Simulation summary

crystal, space group, case, functional, remark, result
isolated slab with 8 metal-atom layers built from bulk P21/c ZrO2 in the (011) orientation, -, "2 × (O → 2 F) per face per cell, cell area 38 Å²", r²SCAN on r²SCAN+rVV10 geometries, not checked against measurements, "γ_surf (mean of both faces, relative to the crystal and free HF and H2O at 0 K) -0.56 J/m^2; relative energy ΔE with the bulk m-phase (P21/c) and isolated HF and H2O at 0 K as reference states -164.9 meV per cation; reaction energy ΔEr of the pristine film with HF, releasing H2O, per O replaced by 2 F (negative if favourable) -2.541 eV; abs(E_vac(top face) − E_vac(bottom face)) 0.01 eV"
neutral Co atom interacting with a neutral Rb atom in vacuum, -, putative electronic ground state, scalar-relativistic r²SCAN, -, highest occupied molecular orbital (HOMO) energy at r = 1.2 Å -4.87 eV; highest occupied molecular orbital (HOMO) energy at r = 1.3 Å -3.99 eV; highest occupied molecular orbital (HOMO) energy at r = 1.4 Å -3.31 eV; highest occupied molecular orbital (HOMO) energy at r = 1.5 Å -2.82 eV; highest occupied molecular orbital (HOMO) energy at r = 1.6 Å -2.46 eV; highest occupied molecular orbital (HOMO) energy at r = 1.8 Å -3.25 eV
amorphous In-Ga-Zn oxide (In:Ga:Zn = 2:1:2), -, "O atom (bonded to 2 In and 2 Zn; 3.27 Å from the defect) at interstitial H (charge -1; as a hydroxyl; nearest metals Zn at 2.4 Å, In at 2.5 Å, Zn at 2.7 Å, Zn at 2.7 Å and In at 2.9 Å)", HSE06 on r²SCAN geometries, "such values missed their lab check; a learned potential made the glass; metals trap two of the electrons, and in HSE06 such forms are almost never as stable as charge +1; includes a lasting rearrangement of the glass", ¹⁷O quadrupolar coupling constant C_Q 1.45 MHz
t-ZrO2:La (P42/nmc) with 6.25% La on the cation sublattice and 1.56% charge-compensating V_O on the O sublattice, -, "coherent with the (111) plane of the polar phase at +2% biaxial strain, in its own most stable orientation, one SQS supercell (Zr30La2O63)", LDA, "not checked against measurements; the tetragonal cell is distorted, and is tetragonal only on average", mean optical dielectric constant 5.46
H-covered AlN(0001), -, "reaction NH3(g) + H* → NH2* + H2(g) (exchange with a surface group; the molecule's H atom bonds to the surface group's H atom, and the rest of the molecule stays on the surface) at a surface Al atom, H on three top atoms in four, 1.00 nm² cell", transition-state theory on RPBE//r²SCAN+rVV10, not checked against measurements, log10(k/s⁻¹) from the adsorbed state at 1100 °C 8.5; log10(k/s⁻¹) from the adsorbed state at 1350 °C 9.3; log10(k/s⁻¹) from the adsorbed state at 1600 °C 9.9
bare Ru(0001) slab, -, "bis(ethylcyclopentadienyl)ruthenium adsorbed on a full inhibitor layer of 1-hexyne (bound by BuCCH → C6H9* + ½ H2; 6.3 per nm²), A = 1.57 nm² per cell", r²SCAN+rVV10, -, closest-contact distance r_min from adsorbate H to inhibitor H 2.21 Å; height of the precursor Ru atom above the topmost heavy atom of the undisturbed layer 3.7 Å; net QTAIM (Bader) charge of the adsorbed species 0.01 e
Ta, Im-3m, F_i migration, PBEsol + harmonic transition-state theory on rescaled r²SCAN geometries and vibrations, not checked against measurements, log10 of the diffusion coefficient in m²/s at 100 °C -13.0; log10 of the diffusion coefficient in m²/s at 400 °C -10.4; log10 of the diffusion coefficient in m²/s at 800 °C -9.3; apparent activation energy of the diffusion coefficient at 400 °C 0.43 eV; log10 of the diffusion pre-exponential factor D0 (m²/s) at 400 °C -7.3
monoclinic HfO2, P21/c, "Nb on Hf's site next to a vacancy of O, on the O site with 4 Hf neighbours at a mean 2.20 Å, net spin 0 μB at charge +1 and 1 μB at charge 0", DD-r²SCAN + one-dimensional multiphonon theory with HSE06 coupling, "other routes probably dominate; such values missed their lab check badly, and real capture can be far faster", "direct non-radiative multiphonon capture cross-section for electrons at 300 K, defect initially in charge state +1 5.1e-19 cm²"
bare (100) face of W, -, "one impact of a neutral 15 eV He atom, incident along the normal, on a line that passes 1.16 Å from W at the top and 1.63 Å from W at the top, slab at 0 K", r²SCAN molecular dynamics, "one trajectory, not a mean", kinetic energy of the atoms remaining in or on the target in the last MD frame (145 fs) 2.07 eV; ΔPE at the last time step (145 fs) 2.98 eV; energy dissipated by the damping representing the surrounding solid by the end of the 145 fs run 0.42 eV
thermal atomic layer deposition of Rh on Rh(111) using CpRh(CO)2 and H2O2, -, "doses: 10 Pa for 2 s then 100 Pa for 10 s, with 5 s purges", a mean-field microkinetic model on RPBE//rev-vdW-DF2 (worse than guessing on published processes), "this model missed its lab check; depends on steps whose barriers are unknown; the model has no sink for the precursor's carbon, so any that stays limits growth; self-limited growth, with solid C favoured", net number of Rh atoms deposited per unit area per cycle at 200 °C 0.49 atoms/nm²
antipolar o-HfO2 (Pbca) with 6.25% Al cation substitution compensated by 1.56% vacancies on the O sublattice, -, "coherent with the (001) plane of the polar phase at +3% biaxial strain, in its own most stable orientation, one SQS supercell (Hf30Al2O63)", HSE06 on r²SCAN+rVV10 geometries, not checked against measurements, theoretical bandgap (counting any defect levels) 5.38 eV
clean silicon (111) surface with a 2×2 array of adatoms, -, "reaction SiH3CH3(g) → SiH2CH3* + H* (dissociative adsorption; SiH2CH3 goes to the Si rest atom and H to the Si adatom) at an adatom and the nearest rest atom (bare Si and bare Si), A = 1.54 nm² per surface cell", r²SCAN+rVV10, -, ΔZPE‡ (transition state minus adsorbed state) -0.07 eV; ΔE_ZPE of the TS with respect to the separated reactants -0.05 eV; change in the pre-reaction adsorption energy on including ZPE 0.02 eV; change in zero-point energy from the separated reactants to the product 0.05 eV
[Ru(C5H8NO2)(H2O)4]2+ (solvent: water), -, "octahedral, doublet, ligand bound by 1 amine N and 1 carboxyl O; ligand, in any protonation state: L-prolinate", B3LYP-D4/C-PCM with no outer waters, -, largest harmonic wavenumber 3796 1/cm
platinum adatom on the silicon-terminated (001) face of Pt2Si in the I4/mmm structure, -, "unreconstructed, termination with the lowest surface energy", RPBE, not checked against measurements; this ideal face wouldn't be stable in equilibrium, effective energy of formation at 300 °C with respect to the bulk stoichiometric crystal 0.62 eV
neutral Zn atom interacting with a neutral Ge atom in vacuum, -, "lowest-lying state found, measured from the free-atom dissociation limit", scalar-relativistic CCSD(T), not checked against measurements, interaction energy at a separation of 1.3 Å 25.00 eV; interaction energy at a separation of 1.4 Å 16.00 eV; interaction energy at a separation of 1.5 Å 10.16 eV; interaction energy at a separation of 1.6 Å 6.321 eV; interaction energy at a separation of 1.8 Å 1.848 eV; interaction energy at a separation of 2 Å 0.053 eV
polar orthorhombic (Pca21) Hf0.5Zr0.5O2 with Ce on 12.5% of the cation sites, -, "stress-free, one Hf14Zr14Ce4O64 SQS, monodomain, 1 = long axis, 3 = polarization direction with fluorite as the nonpolar reference", HSE06, not checked against measurements, "piezoelectric tensor component d33 -1.9 pm/V; piezoelectric tensor component d31 -4.2 pm/V; piezoelectric tensor component d32 -1.8 pm/V; piezoelectric tensor component d15 -3.7 pm/V; piezoelectric tensor component d24 6.7 pm/V; effective piezoelectric coefficient d33,f of a clamped film along c -3.65 pm/V"
low-density non-crystalline InGaZnO4 (mass density 5.53 g/cm³), -, "O atom (bonded to 1 In, 2 Ga and 1 Zn at 1.85 to 2.50 Å), pristine structure from quench run 8", LAK on r²SCAN geometries, such values missed their lab check; a learned potential made the glass, ¹⁷O quadrupolar coupling constant C_Q 2.56 MHz
Cu(111) (clean surface), -, "surface Cu atom (bonded to 9 Cu, and to O of the adsorbate; 0.1 Å above the adsorbate-free surface's top heavy atom; one of 2 alike) beside intact adsorbed HCHO, surface coverage 1.14 nm⁻²", RPBE ΔSCF on r²SCAN+rVV10 geometries, -, "Cu 2p3/2 binding energy (referenced to the Fermi level, calibrated to one measured line) 932.43 eV; Cu 2p3/2 chemical shift referenced to the substrate's own Cu 2p3/2 line -0.38 eV"
clean TiN(100), -, "reaction Ru(tmm)(CO)3 → Ru(tmm)(CO)2* + CO* (Ru(tmm)(CO)3 = tricarbonyl(trimethylenemethane)ruthenium) at a full inhibitor layer of ethanol (bound by EtOH → C2H5O* + ½ H2; 6.7 per nm²), A = 1.78 nm² per cell", optB88-vdW//r²SCAN+rVV10, not checked against measurements; its electronic state is in doubt, activation energy Ea referenced to the adsorbed state 2.37 eV
non-crystalline In–Ga–Zn oxide with [In]:[Ga]:[Zn] = 1:2:1, -, "Ga atom (bonded to 4 O; 3.73 Å from the defect) at an O vacancy holding one H (charge +1; as H on metal; the missing O was bonded to 3 In and 1 Ga; nearest metals In at 1.9 Å, In at 2.5 Å, In at 2.6 Å, Ga at 2.7 Å and Zn at 3.0 Å)", HSE06 on r²SCAN geometries, such values missed their lab check; a learned potential made the glass; includes a lasting rearrangement of the glass, nuclear quadrupole coupling constant C_Q of ⁷¹Ga 20.9 MHz
alpha-Ga2O3, -, interstitial chromium atom (Cr_i), HSE06, a lower state may be missing; this method missed its lab check on levels, zero-phonon line energy E_ZPL for capture of a hole by the defect with charge +2 3.83 eV; lattice relaxation energy for hole capture by the +2 charge state 1.47 eV; average phonon energy ⟨ħω⟩ for hole trapping at a defect of charge +2 65 meV; Huang–Rhys factor (lower bound) for hole capture in the +2 charge state 22.6; classical barrier for nonradiative hole capture in charge state +2 0.95 eV; luminescence peak if a centre of charge +2 captures a hole radiatively 2.37 eV
"Al-doped, O-deficient Pca2_1 Hf0.5Zr0.5O2 with Al on 6.25% of cation sites and O vacancies on 1.56% (charge-compensating) plus 3.12% (uncompensated) of the O sites", -, "relaxed lattice parameters and positions (zero stress), one Hf15Zr15Al2O61 SQS, no configurational averaging", LDA, not checked against measurements, theoretical bandgap (counting any defect levels) 1.18 eV
fluorosilicate glass (SiOF) with 7% F (modelled as Si36F8O68), -, "one Kr atom, at one cell's lowest site, centred 3.07 Å from the nearest atom of the undisturbed glass, closest contact Kr to F 3.13 Å", PBE0-D3(BJ) on r²SCAN+rVV10 geometries, not checked against measurements; the glass is a bond-switching model, E(host + dissolved gas) − E(host) − E(free gas) -0.28 eV
"tetragonal (P42/nmc) Hf0.5Zr0.5O2 with La on 6.25% of the cation sites, Y on 6.25% of the cation sites and compensating vacancies on 3.12% of the O sites", -, "stress-free, one quasi-random Hf14Zr14La2Y2O62 cell", HSE06 on r²SCAN+rVV10 geometries, not checked against measurements, theoretical bandgap (counting any defect levels) 5.74 eV
β-Si3N4(0001) with 6.0 NH2 and 6.0 NH per nm², -, "Hf atom (in ClH7HfN3Si; bonded to 3 N, and to 4 N of the surface) of the adsorbed product of the step Hf-N-H* + SiH2Cl2 → Hf-N-SiH2Cl* + HCl (earlier: HfCl4 binds at N-H and loses Cl as HCl, then NH3 replaces the grafted group's Cl with NH2, releasing HCl (three times)), coverage 0.67 per nm²", r²SCAN on r²SCAN+rVV10 geometries, the product may have lower forms, "Bader charge on Hf in the ground state 2.48 e; Bader charge of Hf with the core hole (hole charge included) 2.51 e; screening electrons gained by the adsorbate with the core hole (Bader count, which overstates charge transfer) 0.49"
gas-phase dissociative ionization e⁻ + RuCpH(CO)2 → RuH(CO)2⁺ + Cp + 2 e⁻, -, -, r²SCAN-D4//ωB97X-D3(BJ), not checked against measurements, thermodynamic threshold (T = 0 K) 11.94 eV
Cr(CO)6 adsorbed on bare RuAl(110), -, "coverage 1.00 per nm², intact", r²SCAN+rVV10, "this method missed its lab check; at best metastable, as a reacted form is lower in r2SCAN+rVV10", "adsorption energy, defined as E(adsorbate/surface) − E(surface) − E(free adsorbate) -3.56 eV"
the gas-phase ion-pair formation e⁻ + Zn(OH)(iPr-amd) → Zn(OH)⁻ + iPr-amd⁺ (rearranged) + e⁻, -, "iPr-amd: N,N'-diisopropylacetamidinato", r²SCAN-D4//ωB97X-D3(BJ), not checked against measurements, thermodynamic threshold (T = 0 K) 7.76 eV
2H-MoS2, P63/mmc, "interstitial magnesium atom (Mg_i), atoms exchanged with reservoirs of the pure elements", rev-vdW-DF2 with HSE06 band edges, a lower state may be missing; not checked against measurements, defect formation energy at mid-gap -0.01 eV; defect charge state q (EF at midgap) 2 e
amorphous In-Ga-Zn oxide (In:Ga:Zn = 1:3:6), -, "13 O atoms (those within 4 Å of the defect) at an O vacancy holding one H (charge +1; as H on metal; the missing O was bonded to 1 Ga and 2 Zn; nearest metals Ga at 1.8 Å, Zn at 1.9 Å, Zn at 2.3 Å, Zn at 2.6 Å and Ga at 3.3 Å)", r²SCAN, "not checked against measurements; a learned potential made the glass; without the cell's charged background, about 0.2 eV higher per unit of positive charge", "average O 1s XPS binding-energy shift (initial-state approximation, referenced to the same atoms without the defect) 0.21 eV"
"α-SiO2(0001) (quartz, bare siloxane termination + 1.4 adsorbed HCl per nm²)", -, "reaction HCl(g) → HCl(surface, split or whole), surface area of 1.44 nm² per cell", HSE06//r²SCAN+rVV10, "not checked against measurements; a rebuilt layer, which a real surface needn't reach", average reaction energy from zero to this coverage -0.70 eV; average reaction energy from 0.7 per nm² to this coverage -0.69 eV
amorphous Ga-Zn oxide (Ga:Zn = 1:2), -, "O atom (bonded to 2 Ga and 2 Zn; to 1 Ga and 2 Zn without the defect; 2.84 Å from the defect) at interstitial H (charge -1; as H on metal; nearest metals Ga at 1.5 Å, Zn at 2.2 Å, Zn at 2.3 Å, Zn at 2.9 Å and Zn at 3.4 Å)", r²SCAN, "not checked against measurements; a learned potential made the glass; usually not the lowest form at this charge; without the cell's charged background, about 0.2 eV higher per unit of positive charge; with the core hole its sign may differ", "initial-state chemical shift of the O 1s binding energy from its mean in the defect-free film 0.48 eV; initial-state contribution to the O 1s binding energy shift, referenced to the same atom with no defect present 0.53 eV"